We ran PBEsol on Pb substituting for Cu (site 2 of 2) in Cu3SbSe4 (space group I-42m) (8.33% Pb) and found that its average DOS within approximately ±0.4 eV of the Fermi level is 0.447 states/eV per atom. We ran B3LYP on a Sn-on-Li substitution (Sn_Li) in antifluorite Li2O (substitution level 1/16) and found that its calculated energy gap between occupied and unoccupied states is 1.323 eV, its net spin magnetisation per cell is 0.992 Bohr magnetons and its largest local magnetic moment (spin contribution) is 0.345 Bohr magnetons. We ran PBEsol on Sc2SbBi (space group Pbcm, no. 57) and found that its average DOS within approximately ±0.4 eV of the Fermi level is 0.300 states/eV per atom. When FeIrCo4 (space group Pmmm, no. 47) is calculated with PBEsol+DMFT (remark: not the ground state), the largest lasting magnetic moment of any d shell in the paramagnetic regime is 1.644 Bohr magnetons, the max. instantaneous d moment is 2.332 Bohr magnetons and the m*/m_band is 2.262. We ran PBEsol on a P-on-B substitution (P_B) in Ru7B3 (space group P63mc, no. 186) (16.7% P doping) and found that its average DOS within approximately ±0.4 eV of the Fermi level is 0.900 states/eV per atom. When a S-on-N substitution (S_N) (site 3 of 3) in Ti4VC2N3 (space group R3m, no. 160) (substitution level 1/12) is calculated with HSE06 (remark: doubtful: it includes the strain energy of another functional's geometry), the substitution energy is 1.46 eV. We ran r²SCAN+rVV10 on Zn substituting for Mn (site 2 of 3) in Mn4CrO8 (space group C2/m) (1 in 8) (remark: not the ground state) and found that its substitution energy is 0.99 eV. When Mg8Ru4AlIn3 (space group Imm2, no. 44) is calculated with r2SCAN, the mean bond length at the Al site for 3-fold coordination is 2.546 Å. When the TiMnIrSn (110) surface (space group F-43m, no. 216) (film 6.5 angstroms in thickness) is calculated with HSE06 (remark: doubtful), the net magnetization is 0.94 Bohr magnetons per atom. When the ScSbTe (001) surface (space group Pnma, no. 62) (film 14.5 angstroms in thickness) is calculated with r2SCAN, the ionization potential (IP) is 4.72 eV. When the NaCuF3 (100) surface (space group Pnma, no. 62) (film 11.1 angstroms in thickness) is calculated with HSE06, the E_vac − E_CBM is 4.23 eV. When a Nb-on-Ta substitution (Nb_Ta) in a sheet of Ta2CS2 (substitution level 1/14) is calculated with rev-vdW-DF2, the E_vac − EF is 5.57 eV. We ran HSE03 on MgZnGeO4 (space group Cm, no. 8) and found that its calculated E_gap is 2.93 eV. When Au5Cu4Ga2 (space group C2/m, no. 12) is calculated with r2SCAN, the average DOS within approximately ±0.4 eV of the Fermi level is 0.268 states/eV per atom. We ran PBEsol on a (101) film of TiHg (about 14 Å thick) (remark: doubtful) and found that its average DOS within approximately ±0.2 eV of the Fermi level is 1.127 states/eV per atom, its spin polarisation near the Fermi level is 4.43 % and its largest local magnetic moment (spin contribution) is 0.946 Bohr magnetons. We ran HSE06 on the Ti4Ru5Sn (110) surface (space group P4/mmm, no. 123) (film 6.5 angstroms in thickness) and found that its average DOS within approximately ±0.2 eV of the Fermi level is 0.436 states/eV per atom. When Mo6NiRh (space group Pm-3, no. 200) is calculated with r2SCAN, the average DOS within approximately ±0.4 eV of the Fermi level is 1.119 states/eV per atom, the shear modulus (VRH average) is 101.8 GPa, the VRH Young's modulus is 271.4 GPa, the energy relative to the composition-weighted average of Mo3Rh and Mo3Ni in their Pm-3n forms is 7.621 meV per atom, the Poisson's ratio νH in the Hill approximation is 0.333 and the polycrystalline longitudinal sound velocity is 6.283 km s⁻¹. When Mn substituting for Si (next to 3 Ge and 1 Sn) in Sn5Ge4Si3 (space group P3m1) (1 in 9) is calculated with MACE-MPA-0 (machine-learned potential), the substitution energy is 0.80 eV. When a Sn-on-Cu substitution (Sn_Cu) in Pt7Cu (space group Fm-3m, no. 225) (12.5% Sn doping) is calculated with SOGGA11, the average DOS within approximately ±0.4 eV of the Fermi level is 1.169 states/eV per atom. We ran PBEsol on a bismuth dopant on an aluminum site in B2 PdAl (space group Pm-3m, cubic) (sublattice concentration 1/16) and found that its average DOS within approximately ±0.4 eV of the Fermi level is 0.325 states/eV per atom. We ran r2SCAN on LaNi3GaB (space group P-31m) and found that its unit-cell parameter a is 5.353 Å and its c lattice constant is 6.602 Å. We ran r2SCAN on Al substituting for Ga in RhPtGa4 (space group P4/mmm) (1 in 16) and found that its average DOS within approximately ±0.4 eV of the Fermi level is 0.424 states/eV per atom. We ran r2SCAN on the ZrNbMn4 (10-10) surface (space group P-3m1, no. 164) (film 8.3 angstroms in thickness) and found that its surface energy γ is 1.84 J/m2. When YLuBiSbO8 (space group C2) is calculated with HSE06, the calculated E_gap is 2.90 eV.